Computed values

Compound & Space group & Case & Method & Remark & Average electron effective mass [m_e] \\
\hline
ScNbO4 & P-4m2 & - & PBEsol & doubtful & 0.60 \\
NaLaSn$_{2}$O$_{6}$ & Pmm2 & - & LAK & - & 0.28 \\
SnSi$_{5}$Ge$_{6}$ & C2 & -1% biaxial strain in the (010) plane & GFN1-xTB (tight binding) & doubtful & 0.31 \\
CLYC (cesium lithium yttrium chloride) & - & -1% uniaxial strain along [110] & optB88-vdW & - & 1.43 \\
rorisite (CaFCl) & P4/nmm & +3.6% biaxial strain in the (100) plane & revPBE & - & 0.80 \\
Na2YAuCl6 & Fm-3m & - & WC & - & 0.38 \\
Hf2PdPtGeSi & Pmm2 & - & PBEsol & - & 0.70 \\
SnSi$_{5}$C$_{6}$ & C2 & - & GLLB-SC & - & 0.31 \\
Hf$_{2}$ZrSnO$_{8}$ & P$\bar{4}$2m & - & PBE & - & 0.76 \\
Ba2SnZrO6 & P4/mmm & - & r2SCAN & - & 0.33 \\
KNaSeO$_{4}$ & P$\bar{3}$m1 & - & AM05 & - & 0.58 \\
InGaS2 & - & sheet, -0.5% biaxial strain in its plane & RPBE & - & 0.23 \\